amorphous gallium-zinc oxide (1:5 Ga:Zn), O atom (bonded to 3 Zn; 3.59 Å from the defect) at interstitial H (charge -1; as a hydroxyl; nearest metals Zn at 2.5 Å, Zn at 2.5 Å, Zn at 3.3 Å, Zn at 3.4 Å and Zn at 3.6 Å) by r2SCAN (remark: such values missed their lab check; a learned potential made the glass; it may ionize in a larger cell; metals trap two of the electrons, and in HSE06 such forms are almost never as stable as charge +1) => quadrupole coupling C_Q of ¹⁷O 4.71 MHz, field-gradient asymmetry η 0.27
clean rutile GeO₂(110), ordered monolayer of the sulfonic acid C10H5F17O3S (R-SO3H → RSO3* + H*, R = 1H,1H,2H,2H-perfluorodecyl, H* on a surface anion), packing density 2.24 molecules/nm², 2 per supercell by rev-vdW-DF2 (remark: sensitive to the slab's thickness) => number of gauche bonds in the tails 1 per cell, mean number of bonds to the surface 2 per molecule, mean bond length from the molecule's O to the surface's Ge 2.04 Å